Q: What does LDA give for rhombohedral Zr2WMo3 (R-3m, no. 166) (remark: doubtful: it includes the strain energy of another functional's geometry)?
A: The E_form is -0.11 eV per atom.

Task: estimate the WC result for rhombohedral Sn2La3BiPb2O12 (R3, no. 146) (remark: doubtful: it includes the strain energy of another functional's geometry).
Answer: E_form -2.16 eV per atom

Task: estimate the r²SCAN result for hexagonal Nb2CoAl3 (P63/mmc, no. 194).
Answer: E_form -0.47 eV per atom

Task: estimate the mBEEF result for orthorhombic HfCoAs (Pnma, no. 62) (remark: doubtful: it includes the strain energy of another functional's geometry).
Answer: E_form -0.85 eV per atom

Task: estimate the r²SCAN result for tetragonal YRh2Zn2 (P4/mbm, no. 127).
Answer: E_form -0.58 eV per atom

Task: estimate the r²SCAN result for orthorhombic Sr2PbF6 (Immm, no. 71).
Answer: E_form -3.70 eV per atom

Q: What does LDA give for cubic Po2SO3 (Pn-3m, no. 224) (remark: doubtful: it includes the strain energy of another functional's geometry)?
A: The E_form is -0.67 eV per atom.

Task: estimate the GGA-PBEsol result for tetragonal CaIr2SiGe (I4mm, no. 107).
Answer: E_form -0.80 eV per atom

Task: estimate the LDA result for L12 TaRh3 (Pm-3m) (remark: doubtful: it includes the strain energy of another functional's geometry).
Answer: E_form -0.62 eV per atom

Q: What does mBEEF give for monoclinic ZrSn2SSe5 (Cm, no. 8) (remark: doubtful: it includes the strain energy of another functional's geometry)?
A: The E_form is -0.68 eV per atom.

Task: estimate the r²SCAN result for cubic RhAsSe (P213, no. 198).
Answer: E_form -0.67 eV per atom

Task: estimate the r²SCAN result for trigonal Ti3TaAl2C2 (P3m1, no. 156).
Answer: E_form -0.80 eV per atom

Q: What does MS-B86bl give for Pd2PtB2 (C2)?
A: The E_form is -0.21 eV per atom.

Task: estimate the MACE-MPA-0 (machine-learned potential) result for tetragonal CaNi2Cu4 (I4/mmm, no. 139).
Answer: E_form -0.06 eV per atom

Task: estimate the MS0 result for monoclinic HfZrMoO6 (Cm, no. 8) (remark: doubtful: it includes the strain energy of another functional's geometry).
Answer: E_form -3.04 eV per atom

Task: estimate the r²SCAN result for cubic CrMnCoSi (F-43m, no. 216) (remark: doubtful).
Answer: E_form -0.09 eV per atom

Q: What does LDA give for cubic Ir7Ga (Fm-3m, no. 225)?
A: The E_form is -0.07 eV per atom.

Q: What does PET-OMat-S (machine-learned potential) give for orthorhombic Sr4Pd8Bi3Sb (Fmm2, no. 42)?
A: The E_form is -0.63 eV per atom.

Q: What does vdW-DF-cx give for rhombohedral La2SbSe (R-3m, no. 166) (remark: doubtful: it includes the strain energy of another functional's geometry)?
A: The E_form is -1.66 eV per atom.

Q: What does vdW-DF-cx give for trigonal Cu3Ru3NbIr (P3m1, no. 156) (remark: doubtful: it includes the strain energy of another functional's geometry)?
A: The E_form is 0.03 eV per atom.

Q: What does LDA give for BaMgPtGe2 (I-4m2) (remark: doubtful: it includes the strain energy of another functional's geometry)?
A: The E_form is -0.65 eV per atom.

Q: What does SevenNet-l3i5 (machine-learned potential) give for orthorhombic SnGeSc4Te8 (C222, no. 21)?
A: The E_form is -0.84 eV per atom.

Q: What does GGA-PBEsol give for MnGe (P6/mmm)?
A: The E_form is -0.17 eV per atom.

Q: What does MACE-MPA-0 (machine-learned potential) give for BiTeO3I (P21/c) (remark: doubtful: it includes the strain energy of another functional's geometry)?
A: The E_form is -1.17 eV per atom.